Calculated properties

ordered Ga<sub>0.5</sub>Al<sub>1.5</sub>O<sub>3</sub> (R3), neutral Li interstitial (Li<sub>i</sub>), pure-element reservoirs, 40-atom supercell by GGA-PBEsol → ΔE<sub>f</sub> 2.19 eV
beta-K<sub>2</sub>CO<sub>3</sub> (C2/c), neutral Cu interstitial (Cu<sub>i</sub>), pure-element reservoirs, 36-atom supercell by GGA-PBEsol → ΔE<sub>f</sub> 4.15 eV
Ba2HfZrO6 (P4/mmm), neutral Li interstitial, 30-atom cell, from the pure elements by SevenNet-l3i5 (machine-learned potential) → ΔE<sub>f</sub> 1.14 eV
wurtzite AlN (P6<sub>3</sub>mc), neutral Al interstitial (Al<sub>i</sub>), supercell of 48 atoms, under nitrogen-rich conditions by r2SCAN+D4 (remark: doubtful: it includes the strain energy of another functional's geometry) → ΔE<sub>f</sub> 13.44 eV
cristobalite-type BAsO<sub>4</sub>, neutral B-site vacancy (V<sub>B</sub>), pure-element reservoirs, 30-atom supercell by GGA-PBEsol → ΔE<sub>f</sub> 10.14 eV
ordered Mg<sub>0.5</sub>Cd<sub>0.5</sub>Te (P3m1), neutral antisite Mg on the Cd sublattice (Mg<sub>Cd</sub>), pure-element reservoirs, 36-atom supercell by BLYP (remark: doubtful: it includes the strain energy of another functional's geometry) → ΔE<sub>f</sub> -1.29 eV
Al<sub>3</sub>PAs<sub>2</sub> (Imm2), neutral Al-site vacancy (V<sub>Al</sub>) (next to 3 As and 1 P), pure-element reservoirs, 54-atom supercell by GGA-PBEsol (remark: doubtful) → ΔE<sub>f</sub> 4.13 eV
ordered Ta<sub>0.5</sub>Nb<sub>0.5</sub>N (Pmma), neutral N-site vacancy (V<sub>N</sub>) (next to 2 Nb and 4 Ta), pure-element reservoirs, 32-atom supercell by r2SCAN meta-GGA (remark: doubtful: it includes the strain energy of another functional's geometry) → ΔE<sub>f</sub> 3.17 eV
MgV<sub>2</sub>O<sub>6</sub> (C2/m), neutral O-site vacancy (v<sub>O</sub>) (5-fold site), pure-element reservoirs, 27-atom supercell by GGA-PBE → ΔE<sub>f</sub> 4.12 eV
ordered PtS<sub>0.4</sub>Se<sub>1.6</sub> (P-3m1), neutral antisite Pt on the Se sublattice (Pt<sub>Se</sub>) (site 2 of 4), pure-element reservoirs, 45-atom supercell by PBE+D3(BJ) → ΔE<sub>f</sub> 0.91 eV
ordered Mg<sub>0.6</sub>Zn<sub>0.4</sub>O (R-3m), neutral Mg-site vacancy (V<sub>Mg</sub>) (site 2 of 2), pure-element reservoirs, 40-atom supercell by GGA-PBEsol → ΔE<sub>f</sub> 7.74 eV
CsOs<sub>2</sub>O<sub>6</sub> (Fd-3m), neutral Cs interstitial (Cs<sub>i</sub>), pure-element reservoirs, 36-atom supercell by rev-vdW-DF2 (remark: doubtful: it includes the strain energy of another functional's geometry) → ΔE<sub>f</sub> 0.94 eV
Pt<sub>2</sub>Al<sub>3</sub> (P-3m1), neutral Pt interstitial (Pt<sub>i</sub>), supercell of 30 atoms, under aluminum-rich conditions by PET-OMAD-S (machine-learned potential) → ΔE<sub>f</sub> 2.17 eV
ordered Sn<sub>0.375</sub>Si<sub>0.625</sub> (Cmm2), neutral Sn-site vacancy (V<sub>Sn</sub>) (next to 3 Si and 1 Sn), supercell of 32 atoms, under silicon-rich conditions by DFT-LDA (remark: doubtful: it includes the strain energy of another functional's geometry) → ΔE<sub>f</sub> 2.48 eV
Mo<sub>4</sub>S<sub>3</sub>Se<sub>4</sub>Te (Pm), neutral antisite Te on the Se sublattice (Te<sub>Se</sub>) (site 1 of 4), pure-element reservoirs, 24-atom supercell by r2SCAN+D3(BJ) → ΔE<sub>f</sub> 0.91 eV
CuPt-ordered InAs<sub>0.5</sub>Sb<sub>0.5</sub> (R3m), neutral antisite As on the Sb sublattice (As<sub>Sb</sub>), pure-element reservoirs, 28-atom supercell by MACE-MPA-0 (machine-learned potential) → ΔE<sub>f</sub> -0.29 eV
Ta<sub>2</sub>NbSi<sub>6</sub> (C222), neutral antisite Nb on the Ta sublattice (Nb<sub>Ta</sub>), pure-element reservoirs, 36-atom supercell by PET-OMat-S (machine-learned potential) → ΔE<sub>f</sub> -0.21 eV
Pt<sub>3</sub>PdSi<sub>4</sub> (Pm), neutral Pd-site vacancy (V<sub>Pd</sub>), pure-element reservoirs, 32-atom supercell by GGA-PBEsol (remark: doubtful: it includes the strain energy of another functional's geometry) → ΔE<sub>f</sub> 2.11 eV
rutile TiO<sub>2</sub>, neutral Ti-site vacancy (V<sub>Ti</sub>), supercell of 24 atoms, under oxygen-rich conditions by GGA-PBEsol → ΔE<sub>f</sub> 5.86 eV
alpha-Si<sub>3</sub>N<sub>4</sub> (P31c), neutral N-site vacancy (V<sub>N</sub>) (site 1 of 4), supercell of 28 atoms, under nitrogen-rich conditions by PBEsol+D3 → ΔE<sub>f</sub> 6.04 eV
ZrPtSi (Pnma), neutral N interstitial (N<sub>i</sub>), pure-element reservoirs, 24-atom supercell by PET-MAD-S 1.6 (machine-learned potential) → ΔE<sub>f</sub> -0.10 eV
ZrTiVN3 (P3m1), neutral N vacancy (next to 3 V and 3 Zr), 24-atom cell, from the pure elements by MACE-MPA-0 (machine-learned potential) → ΔE<sub>f</sub> 2.23 eV
RhCoAl2 (P4/mmm), neutral Co vacancy, 32-atom cell, from the pure elements by GGA-PBE → ΔE<sub>f</sub> 1.08 eV
ScAgSn (P31m), neutral antisite Sc on the Sn sublattice (Sc<sub>Sn</sub>) (next to 6 Ag and 3 Sc), pure-element reservoirs, 27-atom supercell by GGA-PBEsol → ΔE<sub>f</sub> 2.13 eV
PbO, neutral O-site vacancy (V<sub>O</sub>) in a sheet, supercell of 36 atoms, under oxygen-rich conditions by r2SCAN meta-GGA (remark: doubtful: it includes the strain energy of another functional's geometry) → ΔE<sub>f</sub> 3.94 eV
ordered Ge<sub>0.375</sub>Si<sub>0.625</sub> (Amm2), neutral Si-site vacancy (V<sub>Si</sub>) (next to 2 Ge and 2 Si), supercell of 32 atoms, under germanium-rich conditions by rev-vdW-DF2 (remark: doubtful: it includes the strain energy of another functional's geometry) → ΔE<sub>f</sub> 2.86 eV
ordered Ge<sub>0.625</sub>Si<sub>0.375</sub> (P1), neutral Ge-site vacancy (V<sub>Ge</sub>) (site 10 of 10), supercell of 32 atoms, under silicon-rich conditions by RPBE (remark: doubtful: it includes the strain energy of another functional's geometry) → ΔE<sub>f</sub> 2.07 eV
Pd6ZnHg (P-6m2), neutral Zn-on-Pd antisite (site 2 of 2), 24-atom cell, from the pure elements by DFT-LDA → ΔE<sub>f</sub> -0.92 eV
SnSeS (Imma), neutral S vacancy, 24-atom cell, from the pure elements by DFT-LDA (remark: doubtful: it includes the strain energy of another functional's geometry) → ΔE<sub>f</sub> 1.58 eV
Ti4GeSi7 (C2), neutral Ge-on-Si antisite (site 4 of 5), 24-atom cell, from the pure elements by GGA-PBEsol → ΔE<sub>f</sub> 0.34 eV
ordered Sn<sub>0.5</sub>Si<sub>0.5</sub>O<sub>2</sub> (Cmmm), neutral O-site vacancy (V<sub>O</sub>) (4-fold site), pure-element reservoirs, 24-atom supercell by MACE-MPA-0+D3(BJ) (machine-learned potential) → ΔE<sub>f</sub> 3.92 eV
LaY<sub>3</sub>Al<sub>8</sub> (P-4m2), neutral Y-site vacancy (V<sub>Y</sub>) (next to 12 Al and 4 Y), pure-element reservoirs, 24-atom supercell by PET-MAD-S 1.6 (machine-learned potential) → ΔE<sub>f</sub> 2.46 eV